formula; symmetry; system; method; remark; energy of substitution [eV]
Bi2Sr5O2; P4/mmm; Na_{Sr} (14-fold site), 1 in 20; PET-OMat-S (machine-learned potential); -; 1.56
Ga5Mo; C2/c; Zn_{Ga} (10-fold site), 1 in 30; optPBE-vdW; doubtful: it includes the strain energy of another functional's geometry; -0.10